Calculated properties

Compound	Case	Theory	Remark	Reaction enthalpy at 298 K [eV]
the reaction MoO2Br2(g) + 3/2 Si2H6(g) → Mo(s) + SiBr2(g) + 2 SiO(g) + 9/2 H2(g)	-	ωB97M(2) with measured sublimation enthalpies	the same calculation in ωB97M-V missed its lab check	2.10
the reaction Ru(C6H6)(chd)(g) → Ru(s) + 5/3 C6H6(g) + C2H4(g)	chd: 1,3-cyclohexadiene	ωB97M(2) with measured sublimation enthalpies	the same calculation in ωB97M-V missed its lab check	-0.21